DFT results

crystal, space group, system, method, remark, result
rhombohedral NaGdSe₂, R3̄m, -, DFT-HSE06, -, largest on-site spin moment 7.035 Bohr magnetons
trigonal TaTi₂SiC₄, P3m1, under 4.5 GPa pressure, DFT-HSE06, -, electronic DOS in a window of about ±0.2 eV centered on the Fermi energy 0.361 states/eV per atom
rhombohedral V₂W₂O₁₁, R3̄m, -, DFT-PBEsol, -, conduction-band effective mass 0.60 m_e
monoclinic KSbTe₂, C2/c, -, DFT-PBEsol, doubtful, static ε_r 20.5
rhombohedral Pb₃MoO₆, R3̄, -, HSE12s, -, Θ_D (elastic) 158.2 K
TaNbCTe2, C2/m, -, HSE06+D3(BJ), -, ΔE_f -0.64 eV atom⁻¹
monoclinic TaV₃CN, Cm, -, PET-OMat-S (machine-learned potential), -, K_0 228 GPa
orthorhombic Ca₂Au, Cmce, -, DFT-PBEsol, without LO-TO splitting, maximum zone-center phonon frequency (no LO-TO splitting) 178 1/cm